crystal	system	functional	remark	result
β-Si₃N₄(0001) with surface densities of 6.0 nm⁻² for NH₂ and 6.0 nm⁻² for NH	band of the antisymmetric N-H stretch of weakly hydrogen-bonded NH2 bonded to Hf and Si (one mode per cell) at the reacting site after the step N-Hf(NH2)(NEtMe)2* + NH3 → N-Hf(NH2)2(NEtMe)* + HNEtMe (earlier: Hf(NEtMe)4 binds at N-H and loses NEtMe as HNEtMe, then NH3 replaces the grafted group's NEtMe with NH2, releasing HNEtMe), simulation cell of 1.5 nm²	PBEsol	the product may have lower forms	average length of the bonds undergoing the stretching vibration 1.026 angstrom
alpha-cristobalite SiO₂ (101) surface carrying 4.9 × 10¹⁴ single silanols/cm²	band of the C-H stretch of CH3 bonded to N (the higher in wavenumber of 2 such; one mode per cell) at the reacting site after the step Zr-O-H* + Hf(NMe2)4 → Zr-O-Hf(NMe2)3* + HNMe2 (earlier: ZrCl4 binds at O-H and loses Cl as HCl, then H2O replaces the grafted group's Cl with OH, releasing HCl (three times)), simulation cell of 1.6 nm²	r2SCAN+rVV10	the product may have lower forms	average length of the bonds undergoing the stretching vibration 1.098 angstrom; Cartesian harmonic force constant k coupling the two atoms along their bond 28.3 eV/Å²
uncovered (110) face of molybdenum	band of the C-C stretch of CH3 bonded to C (one mode per cell) at the reacting site before the step Et* + H* → C2H6 (earlier: C2H6 dissociates at a bond to H), simulation cell of 1.1 nm²	rev-vdW-DF2	-	average length of the bonds undergoing the stretching vibration 1.522 angstrom
amorphous InGaZnO₄ surface carrying 6.9 × 10¹⁴ OH/cm²	band of the Si-O stretch of O bonded to Ga and Si (one mode per cell) at the reacting site after the step O-SiH2(NEt2)* + H2O → O-SiH2(OH)* + HNEt2 (earlier: SiH2(NEt2)2 binds at O-H and loses NEt2 as HNEt2), simulation cell of 1.2 nm²	r2SCAN+rVV10	one small patch, and a learned potential made the glass; the product may have lower forms	average length of the bonds undergoing the stretching vibration 1.618 angstrom; Cartesian harmonic force constant k coupling the two atoms along their bond 28.2 eV/Å²; participation of the named motion in the band 70 %
hydroxylated α-Al2O3(0001), with 15.3 bridging OH per nm²	band of the Al-O stretch of OH bonded to two Al and Mo (mixed with the bend of OH bonded to two Al and Mo; antisymmetric Mo-O stretch of O bonded to two Al and Mo; one mode per cell) at the reacting site before the step O-H* + (O)2MoF4* → (O)3MoF3* + HF (earlier: MoF6 binds at O-H and loses F as HF, then the grafted group loses F as HF to another O-H), 1.4 nm² cell	rev-vdW-DF2	-	average length of the bonds undergoing the stretching vibration 1.847 angstrom
hydroxylated monoclinic HfO2(-111), with 2.3 terminal OH and 2.3 bridging OH per nm²	band of the Hf-O stretch of O bonded to Hf and Si (mixed with the antisymmetric Hf-O stretch of O bonded to three Hf and Si; one mode per cell) at the reacting site after the step O-H* + Si2Cl6 → O-Si(SiCl3)Cl2* + HCl (SiCl3 = trichlorosilyl), 1.3 nm² cell	PBEsol	the product may have lower forms	average length of the bonds undergoing the stretching vibration 2.065 angstrom
Ru(0001) with hcp-site O at one-quarter-monolayer coverage in a (2×2) arrangement	band of the C-H stretch of CH3 bonded to three Ru (the lower in wavenumber of 2 such; one mode per cell) at the reacting site after the step AlMe3 → AlMe2* + Me*, simulation cell of 1.0 nm²	r2SCAN+rVV10	the product may have lower forms	average length of the bonds undergoing the stretching vibration 1.139 angstrom; Cartesian harmonic force constant k coupling the two atoms along their bond 20.4 eV/Å²
Si(100)-(2×1) with the dangling bond of each dimer atom saturated by H	band of the symmetric Al-C stretch of CH3 bonded to Al (one mode per cell) at the reacting site after the step Si-H* + AlMe3 → Si-AlMe2* + CH4, simulation cell of 1.2 nm²	PBEsol	the product may have lower forms	average length of the bonds undergoing the stretching vibration 1.955 angstrom